Calculated properties

DFT (r2SCAN) run on yttrium zirconium nitride (Y₃Zr₂N₄) (C2/m) finished: lowest principal value of ρe-ph at 300 K from the r2SCAN functional = 31.27 uOhm cm, r2SCAN electrical resistivity anisotropy ratio (max/min) = 1.30, phonon contribution to the resistivity at 77 K (Ziman formula, r2SCAN meta-GGA) = 2.82 uOhm cm, r2SCAN relative temperature coefficient of the electron-phonon resistivity, d(ln ρ)/dT, at 300 K = 0.434 % per K, r2SCAN Drude scattering time τ at 300 K = 9.3 fs, Drude plasma frequency calculated with r2SCAN = 3.93 eV
r2SCAN+U run on Ca₂CoS₃O₉ (P1̄) finished: mean atomic volume = 13.2 Å3/atom